Simulation summary

Q: What does PBE0-D3(BJ)/SMD//B3LYP-D4 give for neutral Ge–Si bond hydrolysis in Ge(SiH$_3$)$_3$–SiH$_3$ (SiGe cluster model) in water (direct pathway with no adduct intermediate, in pure water, 3 extra water molecules treated explicitly) (remark: this method missed its lab check; the change with temperature is unreliable; ωB97M-V's barriers for Ge and SiGe are far above those from measured etch rates)?
A: The log10 of the Eyring rate constant per bond (s⁻¹) in pure water at 80 °C is -19.9 and the log10 of the Eyring rate constant per bond (s⁻¹) in pure water at 160 °C is -15.1.